Simulation summary

WGeSi (I4mm), at 3 GPa; r2SCAN meta-GGA; unit cell dimension a: 3.252 Å; length of lattice vector c: 7.960 Å; volumetric mass density: 11.23 g cm⁻³; ⟨d<sub>NN</sub>⟩: 2.612 Å; shortest bond length from Ge to its first coordination sphere: 2.606 Å; longest Ge bond length in the first coordination shell: 2.679 Å